Simulation summary

formula & symmetry & case & method & remark & result \\
\hline
alpha-Al2O3 & R-3c & Ca on Al's site next to Cl on O's site, in its lowest form at each charge & HSE & not checked against measurements & lowest eigenvalue of the elastic dipole tensor in charge state 0 (positive for lattice expansion) 24.7 eV; intermediate eigenvalue of the elastic dipole tensor in charge state 0 (positive for lattice expansion) 39.5 eV; largest principal value of the elastic dipole tensor in charge state 0 (positive for lattice expansion) 44.1 eV \\
4H-SiC & P6$_3$mc, #186 & Cl-Sc pair (Cl$_\text{C}$–Sc$_\text{Si}$), ground-state configuration in each charge state & HSE & not checked against measurements & lowest eigenvalue of the elastic dipole tensor in charge state +1, with the Fermi level at the VBM (positive for lattice expansion) 11.8 eV; intermediate principal value of the elastic dipole tensor (positive = expansive) for charge state +1, Fermi level at the VBM 36.0 eV; maximum eigenvalue of the elastic dipole tensor P$_{ij}$ for q = +1 and E$_F$ = E$_{VBM}$ (positive = expansive) 37.7 eV \\
α-Ti & - & Pd-vacancy pair (Pd$_\text{Ti}$–Va$_\text{Ti}$), at the lowest point of the migration energy curve & GGA-PBEsol & a rival form or path lies close; this method missed its lab check & lowest principal elastic dipole moment (positive sign: defect expands the lattice) -10.5 eV; middle principal value of the elastic dipole tensor P$_{ij}$ (positive = expands the crystal) -8.6 eV; largest eigenvalue of the defect force-dipole tensor (positive when the defect expands the lattice) -5.2 eV \\
rutile GeO$_2$ & P4$_2$/mnm, #136 & As-Si pair (As$_\text{Ge}$–Si$_\text{Ge}$), ground-state configuration in each charge state & DD-r2SCAN & not checked against measurements & lowest eigenvalue of the elastic dipole tensor in charge state +1, with the Fermi level at the VBM (positive for lattice expansion) -13.3 eV; intermediate principal value of the elastic dipole tensor (positive = expansive) for charge state +1, Fermi level at the VBM -10.7 eV; maximum eigenvalue of the elastic dipole tensor P$_{ij}$ for q = +1 and E$_F$ = E$_{VBM}$ (positive = expansive) -5.1 eV \\
monoclinic HfO2 & P21/c & C on O's site next to W on Hf's site, in its lowest form at each charge & HSE & the supercell may bias an open shell's anisotropy; not checked against measurements & lowest eigenvalue of the elastic dipole tensor in charge state -1, with the Fermi level at the VBM (positive for lattice expansion) -4.4 eV; intermediate principal value of the elastic dipole tensor (positive = expansive) for charge state -1, Fermi level at the VBM 4.1 eV; maximum eigenvalue of the elastic dipole tensor P$_{ij}$ for q = -1 and E$_F$ = E$_{VBM}$ (positive = expansive) 8.0 eV \\
C-type Y$_2$O$_3$ & - & interstitial Al (Al$_\text{i}$), at the lowest point of the migration energy curve & HSE & a rival form or path lies close; not checked against measurements & lowest eigenvalue of the elastic dipole tensor in charge state +1, with the Fermi level at the VBM (positive for lattice expansion) 4.4 eV; intermediate principal value of the elastic dipole tensor (positive = expansive) for charge state +1, Fermi level at the VBM 4.4 eV; maximum eigenvalue of the elastic dipole tensor P$_{ij}$ for q = +1 and E$_F$ = E$_{VBM}$ (positive = expansive) 18.5 eV \\
2H-AlN & - & Mg-Ti pair (Mg$_\text{Al}$–Ti$_\text{Al}$), ground-state configuration in each charge state & HSEsol & not checked against measurements & lowest eigenvalue of the elastic dipole tensor in charge state 0 (positive for lattice expansion) 5.9 eV; intermediate eigenvalue of the elastic dipole tensor in charge state 0 (positive for lattice expansion) 11.3 eV; largest principal value of the elastic dipole tensor in charge state 0 (positive for lattice expansion) 11.3 eV \\
hexagonal La$_2$O$_3$ & - & interstitial Pt (Pt$_\text{i}$), at the lowest point of the migration energy curve & GGA-PBEsol & a rival form or path lies close; not checked against measurements & lowest eigenvalue of the elastic dipole tensor in charge state +2, with the Fermi level at the VBM (positive for lattice expansion) 12.2 eV; intermediate principal value of the elastic dipole tensor (positive = expansive) for charge state +2, Fermi level at the VBM 13.8 eV; maximum eigenvalue of the elastic dipole tensor P$_{ij}$ for q = +2 and E$_F$ = E$_{VBM}$ (positive = expansive) 23.1 eV \\
α-quartz SiO$_2$ & - & Hf-N pair (Hf$_\text{Si}$–N$_\text{O}$), ground-state configuration in each charge state & DD-r2SCAN & the supercell may bias an open shell's anisotropy; depends on the cell's size; not checked against measurements & lowest eigenvalue of the elastic dipole tensor in charge state +2, with the Fermi level at the VBM (positive for lattice expansion) -21.9 eV; intermediate principal value of the elastic dipole tensor (positive = expansive) for charge state +2, Fermi level at the VBM 3.8 eV; maximum eigenvalue of the elastic dipole tensor P$_{ij}$ for q = +2 and E$_F$ = E$_{VBM}$ (positive = expansive) 15.5 eV \\
C & Fd$\bar{3}$m, #227 & Mg-Sn pair (Mg$_\text{C}$–Sn$_\text{C}$), ground-state configuration in each charge state & HSE & - & lowest eigenvalue of the elastic dipole tensor in charge state 0 (positive for lattice expansion) 32.8 eV; intermediate eigenvalue of the elastic dipole tensor in charge state 0 (positive for lattice expansion) 81.7 eV; largest principal value of the elastic dipole tensor in charge state 0 (positive for lattice expansion) 81.7 eV \\
MgO & Fm$\bar{3}$m, #225 & Li-Li pair (Li$_\text{Mg}$–Li$_\text{Mg}$), ground-state configuration in each charge state & HSEsol & the pair may not be bound; not checked against measurements & lowest eigenvalue of the elastic dipole tensor in charge state -2, with the Fermi level at the VBM (positive for lattice expansion) 2.0 eV; intermediate principal value of the elastic dipole tensor (positive = expansive) for charge state -2, Fermi level at the VBM 2.3 eV; maximum eigenvalue of the elastic dipole tensor P$_{ij}$ for q = -2 and E$_F$ = E$_{VBM}$ (positive = expansive) 2.3 eV \\
β-Si$_3$N$_4$ & - & Al-Mg pair (Al$_\text{Si}$–Mg$_\text{Si}$), ground-state configuration in each charge state & HSEsol & the pair may not be bound; the supercell may bias an open shell's anisotropy; not checked against measurements & lowest eigenvalue of the elastic dipole tensor in charge state -2, with the Fermi level at the VBM (positive for lattice expansion) 17.9 eV; intermediate principal value of the elastic dipole tensor (positive = expansive) for charge state -2, Fermi level at the VBM 25.8 eV; maximum eigenvalue of the elastic dipole tensor P$_{ij}$ for q = -2 and E$_F$ = E$_{VBM}$ (positive = expansive) 26.8 eV \\
wurtzite GaN & P63mc & B on Ga's site next to Mn on Ga's site, in its lowest form at each charge & HSE & not checked against measurements & lowest eigenvalue of the elastic dipole tensor in charge state -1, with the Fermi level at the VBM (positive for lattice expansion) -13.5 eV; intermediate principal value of the elastic dipole tensor (positive = expansive) for charge state -1, Fermi level at the VBM -10.7 eV; maximum eigenvalue of the elastic dipole tensor P$_{ij}$ for q = -1 and E$_F$ = E$_{VBM}$ (positive = expansive) -10.2 eV \\
diamond cubic Si & Fd-3m & Pt on Si's site next to interstitial F, in its lowest form at each charge & r²SCAN & - & lowest eigenvalue of the elastic dipole tensor in charge state -1, with the Fermi level at the VBM (positive for lattice expansion) -6.2 eV; intermediate principal value of the elastic dipole tensor (positive = expansive) for charge state -1, Fermi level at the VBM 0.5 eV; maximum eigenvalue of the elastic dipole tensor P$_{ij}$ for q = -1 and E$_F$ = E$_{VBM}$ (positive = expansive) 16.9 eV \\
wurtzite ZnO & - & S-vacancy pair (S$_\text{O}$–Va$_\text{Zn}$), ground-state configuration in each charge state & HSE & not checked against measurements & lowest eigenvalue of the elastic dipole tensor in charge state +1, with the Fermi level at the VBM (positive for lattice expansion) 5.4 eV; intermediate principal value of the elastic dipole tensor (positive = expansive) for charge state +1, Fermi level at the VBM 8.1 eV; maximum eigenvalue of the elastic dipole tensor P$_{ij}$ for q = +1 and E$_F$ = E$_{VBM}$ (positive = expansive) 12.4 eV \\
sinoite (Si$_2$N$_2$O) & - & N-N pair (N$_\text{O}$–N$_\text{O}$), ground-state configuration in each charge state & r²SCAN & not checked against measurements & lowest eigenvalue of the elastic dipole tensor in charge state 0 (positive for lattice expansion) 4.5 eV; intermediate eigenvalue of the elastic dipole tensor in charge state 0 (positive for lattice expansion) 7.2 eV; largest principal value of the elastic dipole tensor in charge state 0 (positive for lattice expansion) 13.9 eV \\
cubic Sc2O3 & Ia-3 & interstitial Co, in the lowest form on its migration path & GGA-PBEsol & the supercell may bias an open shell's anisotropy; not checked against measurements & lowest eigenvalue of the elastic dipole tensor in charge state +1, with the Fermi level at the VBM (positive for lattice expansion) 5.8 eV; intermediate principal value of the elastic dipole tensor (positive = expansive) for charge state +1, Fermi level at the VBM 5.8 eV; maximum eigenvalue of the elastic dipole tensor P$_{ij}$ for q = +1 and E$_F$ = E$_{VBM}$ (positive = expansive) 7.9 eV \\
WC-type TaN & - & Cr-vacancy pair (Cr$_\text{Ta}$–Va$_\text{Ta}$), at the lowest point of the migration energy curve & GGA-PBEsol & not checked against measurements & lowest principal elastic dipole moment (positive sign: defect expands the lattice) -34.2 eV; middle principal value of the elastic dipole tensor P$_{ij}$ (positive = expands the crystal) -14.9 eV; largest eigenvalue of the defect force-dipole tensor (positive when the defect expands the lattice) -9.9 eV \\
monoclinic ZrO2 & P21/c & C on O's site next to Mg on Zr's site, in its lowest form at each charge & HSE & the supercell may bias an open shell's anisotropy; not checked against measurements & lowest eigenvalue of the elastic dipole tensor in charge state 0 (positive for lattice expansion) -4.4 eV; intermediate eigenvalue of the elastic dipole tensor in charge state 0 (positive for lattice expansion) -1.4 eV; largest principal value of the elastic dipole tensor in charge state 0 (positive for lattice expansion) 6.4 eV \\
zircon-type ZrSiO$_4$ & - & interstitial Mo (Mo$_\text{i}$), at the lowest point of the migration energy curve & HSE & the supercell may bias an open shell's anisotropy; not checked against measurements & lowest eigenvalue of the elastic dipole tensor in charge state +2, with the Fermi level at the VBM (positive for lattice expansion) 12.5 eV; intermediate principal value of the elastic dipole tensor (positive = expansive) for charge state +2, Fermi level at the VBM 12.7 eV; maximum eigenvalue of the elastic dipole tensor P$_{ij}$ for q = +2 and E$_F$ = E$_{VBM}$ (positive = expansive) 25.4 eV \\
rhombohedral perovskite LaAlO$_3$ & - & Fe dopant on an Al site (Fe$_\text{Al}$), ground-state configuration in each charge state & HSE & rough, as the host's stress is far from linear; the supercell may bias an open shell's anisotropy; not checked against measurements & lowest eigenvalue of the elastic dipole tensor in charge state -1, with the Fermi level at the VBM (positive for lattice expansion) 10.0 eV; intermediate principal value of the elastic dipole tensor (positive = expansive) for charge state -1, Fermi level at the VBM 15.6 eV; maximum eigenvalue of the elastic dipole tensor P$_{ij}$ for q = -1 and E$_F$ = E$_{VBM}$ (positive = expansive) 15.6 eV \\
diamond-cubic Ge & Fd-3m & Bi on Ge's site next to C on Ge's site, in its lowest form at each charge & DD-r2SCAN & - & lowest eigenvalue of the elastic dipole tensor in charge state -1, with the Fermi level at the VBM (positive for lattice expansion) -6.5 eV; intermediate principal value of the elastic dipole tensor (positive = expansive) for charge state -1, Fermi level at the VBM -6.5 eV; maximum eigenvalue of the elastic dipole tensor P$_{ij}$ for q = -1 and E$_F$ = E$_{VBM}$ (positive = expansive) 8.2 eV \\
HfSiO$_4$ & I4$_1$/amd, #141 & P-vacancy pair (P$_\text{Si}$–Va$_\text{Hf}$), ground-state configuration in each charge state & r²SCAN & not checked against measurements & lowest eigenvalue of the elastic dipole tensor in charge state -3, with the Fermi level at the VBM (positive for lattice expansion) 8.9 eV; intermediate principal value of the elastic dipole tensor (positive = expansive) for charge state -3, Fermi level at the VBM 13.2 eV; maximum eigenvalue of the elastic dipole tensor P$_{ij}$ for q = -3 and E$_F$ = E$_{VBM}$ (positive = expansive) 13.3 eV \\
β-Ga$_2$O$_3$ & - & N-Sn pair (N$_\text{O}$–Sn$_\text{Ga}$), ground-state configuration in each charge state & HSE & not checked against measurements & lowest eigenvalue of the elastic dipole tensor in charge state 0 (positive for lattice expansion) 8.9 eV; intermediate eigenvalue of the elastic dipole tensor in charge state 0 (positive for lattice expansion) 10.1 eV; largest principal value of the elastic dipole tensor in charge state 0 (positive for lattice expansion) 11.1 eV \\